Hf5ZrO3 (space group R3)
functional: SCAN
density of states N(E) averaged over approximately EF ± 0.2 eV: 0.225 states/eV per atom

Sc4SSe5 (space group C2/m), +1.6% uniaxial strain along [100]
functional: r2SCAN
density of states N(E) averaged over approximately EF ± 0.2 eV: 0.062 states/eV per atom
total energy per atom referenced to zero strain: 1.727 meV atom⁻¹
uniaxial stress (+ tensile, − compressive): 1.474 GPa

zirconium titanium nickel germanide ZrTiNi2Ge4 (space group P4mm)
functional: BEEF-vdW
mean atomic volume: 15.7 Å^3/atom

yttrium bromide YBr3 (space group P6_3/m)
functional: PBEsol
mean atomic volume: 29.1 Å^3/atom